Calculated properties

- Ba3(BO3)P in P63/mmc: derived from AMSET without the carriers' screening of phonons (r²SCAN's bands fitted to HSE06's, with spin-orbit coupling), and from the phonons' Boltzmann equation (r²SCAN+rVV10) dimensionless figure of merit at 900 K, optimized over hole concentration, with the phonon thermal conductivity scaled from 300 K 0.542
- Ge1 I2 Sc2 in R-3m, no. 166: derived from AMSET without the carriers' screening of phonons (r²SCAN's bands fitted to HSE06's, with spin-orbit coupling), and from the phonons' Boltzmann equation (r²SCAN+rVV10) dimensionless figure of merit at 900 K, optimized over hole concentration, with the phonon thermal conductivity scaled from 300 K 0.291